Simulation summary

1. AlPd2Pr in Pnma: r²SCAN shear modulus of elasticity 32 GPa, Young modulus 86 GPa